First-principles data

Calculations on the (11-20) surface of GaAl2As3 (P3m1) (10.1 Å film) with r²SCAN yield an E_vac − E_CBM of 4.34 eV.
Calculations on a nanosheet of CdGeBr6 with r²SCAN yield an E_vac − E_CBM of 5.35 eV.
With PBE, we obtain for the zinc-blende SiGe(110) surface (#216) (15.9 Å film, hydrogen-capped) an E_vac − E_CBM of 3.55 eV.
Calculations on the (11-20) surface of CdHgTe2 (R3m) (4.6 Å film) with LAK yield an E_vac − E_CBM of 3.41 eV.
Calculations on a sheet of W4S7Te (Cm) (2 layers) with WC (remark: doubtful) yield an E_vac − E_CBM of 4.68 eV.
With LDA, we obtain for a nanosheet of Hf2ZrS6 (#148) (1 layer) an E_vac − E_CBM of 5.40 eV.
Calculations on the Ga2PAs(11-20) surface (#156) (5.9 Å film) with LDA yield an E_vac − E_CBM of 4.73 eV.
Calculations on a nanosheet of Hf2Zr2Se3S5 with PBEsol yield an E_vac − E_CBM of 5.29 eV.
As measured, SiO2 (amorphous) has an electron affinity of 0.9 eV (300 K, approximate). With r²SCAN, we obtain for the alpha-cristobalite SiO2(001) surface (#92) (15.8 Å film) an E_vac − E_CBM of 3.86 eV.
Calculations on the AlBNAs(010) surface (#8) (5.3 Å film) with LDA yield an E_vac − E_CBM of 4.15 eV.
With HSE06@PBE, we obtain for the Cd3ZnSe4(010) surface (#8) (8.4 Å film) an E_vac − E_CBM of 3.92 eV.
With r²SCAN, we obtain for the (010) surface of Ga2AlAs2Sb (Cm) (8.4 Å film) an E_vac − E_CBM of 3.96 eV.
With LDA, we obtain for the CsICl2(11-20) surface (#166) (15.0 Å film) an E_vac − E_CBM of 3.91 eV.
Calculations on a nanosheet of Ge2CO2 (#119) (3 layers) with PBE+D3(BJ) yield an E_vac − E_CBM of 6.00 eV.
Calculations on a nanosheet of In3Sb3Se4S2Te3 with PBEsol (remark: doubtful) yield an E_vac − E_CBM of 5.04 eV.
With optB88-vdW, we obtain for a nanosheet of HfTiS4 (#10) (1 layer) an E_vac − E_CBM of 5.95 eV.
Calculations on a nanosheet of PbS with HSE06@PBE yield an E_vac − E_CBM of 2.52 eV.
With rev-vdW-DF2, we obtain for a nanosheet of PbC2O4 (#2) (2 layers) an E_vac − E_CBM of 3.04 eV.
With HSE06@PBE, we obtain for the ferroelectric LiTaO3(11-20) surface (#161) (7.7 Å film) an E_vac − E_CBM of 3.25 eV.
Calculations on a nanosheet of SnSSe (#186) (4 layers) with MS2 (remark: doubtful) yield an E_vac − E_CBM of 5.86 eV.
Calculations on the cubic SrF2(111) surface (#225) (9.9 Å film) with PBEsol yield an E_vac − E_CBM of 1.27 eV.
With PBE, we obtain for the ZnSiAsSb(11-20) surface (#160) (4.1 Å film) an E_vac − E_CBM of 4.12 eV.
Calculations on a nanosheet of Sn2ZnO3 (#11) (2 layers) with PBE+D3 yield an E_vac − E_CBM of 3.01 eV.
With PBE+D3(BJ), we obtain for a nanosheet of Bi3SbTe6 (#8) (1 layer) an E_vac − E_CBM of 4.30 eV.